amorphous indium gallium oxide with an atomic In:Ga ratio of 1:2, O atom (bonded to 3 Ga; 2.47 Å from the defect) at an O vacancy holding two H (charge +2; as one H on metal and a hydroxyl; the missing O was bonded to 2 Ga; nearest metals Ga at 1.8 Å, Ga at 2.0 Å, Ga at 2.7 Å, In at 3.3 Å and In at 3.5 Å)
functional: HSE06 on r2SCAN geometries
remark: such values missed their lab check; a learned potential made the glass
electric quadrupole coupling constant C_Q of the O-17 nucleus: 4.33 MHz

amorphous InGaZnO<sub>4</sub> cooled from the melt at 3 K/ps, O atom (bonded to 1 In, 1 Ga and 1 Zn; 2.59 Å from the defect) at an O vacancy (charge +2; the missing O was bonded to 2 In, 1 Ga and 1 Zn; nearest metals Zn at 2.3 Å, Ga at 2.3 Å, In at 2.4 Å, In at 2.4 Å and Zn at 3.7 Å)
functional: HSE06 on r2SCAN geometries
remark: such values missed their lab check; a learned potential made the glass
electric quadrupole coupling constant C_Q of the O-17 nucleus: 5.37 MHz